{"formula": "CsOsO₄(010) slab", "sg": "Pbcn", "xc": "r²SCAN+rVV10", "E_surf [J/m2]": 0.08}
{"formula": "Sr₂Zr₁₀Bi₂N₅", "sg": "I4̄m2", "xc": "r2SCAN meta-GGA", "ρ [g/cc]": 6.94, "energy relative to competing phases [meV/atom]": 45, "cohesion energy [eV per atom]": 5.96, "DOS(EF) [per eV per atom]": 0.46}
{"formula": "Fe₂TiSi", "sg": "F4̄3m", "xc": "r2SCAN meta-GGA", "largest local moment [μB]": 2.64, "saturation magnetization [T]": 1.04, "absolute DOS spin polarization at EF [%]": 62, "energy gain of the FM state over the most stable alternative spin configuration [meV per magnetic atom]": 9}
{"formula": "La₄Rh₃", "sg": "I4̄3d", "xc": "r²SCAN+rVV10", "ρ [g/cc]": 8.07, "energy relative to competing phases [meV/atom]": -11, "cohesion energy [eV per atom]": 5.62, "DOS(EF) [per eV per atom]": 0.72}
{"formula": "alpha-PbO2-type GeO₂", "xc": "r²SCAN+rVV10", "ρ [g/cc]": 6.38, "energy relative to competing phases [meV/atom]": 33, "cohesion energy [eV per atom]": 5.12, "experimental value": "GeO2 (phase not stated): density 4.25 g/cm³, cohesive energy 5.01 eV per atom (heats of formation)"}
{"formula": "La₆WO₁₂", "sg": "R3̄", "xc": "r2SCAN meta-GGA", "ρ [g/cc]": 6.59, "cohesion energy [eV per atom]": 6.96}
{"formula": "InGa3S5", "sg": "R32", "xc": "r²SCAN+rVV10", "K0 [GPa]": 30}
{"formula": "PtRuTe₄(010) slab", "sg": "P2₁/c", "xc": "r²SCAN+rVV10", "work function [eV]": 4.59}
{"formula": "orthorhombic Ba2SiO4", "sg": "Pnma", "case": "interstitial H", "xc": "derived from the study of a defect (r²SCAN, against HSE06's band edges), and from the study of self-trapping (r²SCAN, with the carrier's self-interaction removed)", "reaction energy for replacement of a hole by a proton [eV]": -1.25}
{"formula": "MgZn₃TeS₃", "sg": "P3m1", "xc": "HSE06 hybrid DFT", "calculated min. direct gap [eV]": 1.33, "bandgap calculated with spin–orbit coupling (SOC) [eV]": 1.01}
{"formula": "Zn2GeTe4", "sg": "P-3m1", "case": "(10-16) surface", "xc": "r²SCAN+rVV10", "remark": "perhaps lowered by a distortion", "E_surf [J/m2]": 0.22}
{"formula": "Cd₄S₇", "sg": "R3", "xc": "r2SCAN meta-GGA", "K0 [GPa]": 54}